With vdW-DF, we obtain for ordered MoS0.5Se0.5Te [P3m1, no. 156] (remark: doubtful: it includes the strain energy of another functional's geometry) an enthalpy of formation of -0.37 eV per atom.
Calculations on RbCuAlN2 [P-4m2, no. 115] with DFT-LDA yield an enthalpy of formation of -0.38 eV per atom.
Calculations on Ba2TiTaO6 [P4/mmm, no. 123] with r²SCAN (remark: doubtful: it includes the strain energy of another functional's geometry) yield an enthalpy of formation of -3.31 eV per atom.
Calculations on GeZrO4 [Cmmm] with DFT-LDA yield an enthalpy of formation of -2.84 eV per atom.
Calculations on WMo7 [P2/m] with MACE-MPA-0 (machine-learned potential) yield an enthalpy of formation of 0.00 eV per atom.
Calculations on SmY2CrCo [Pnnm, no. 58] with GGA-PBE yield an enthalpy of formation of 0.09 eV per atom.
Calculations on LiCuZr4S8 [F-43m] with r²SCAN (remark: doubtful: it includes the strain energy of another functional's geometry) yield an enthalpy of formation of -1.69 eV per atom.
With GGA-PBE, we obtain for Se3MoO12 [P4, no. 75] (remark: doubtful: it includes the strain energy of another functional's geometry) an enthalpy of formation of -0.20 eV per atom.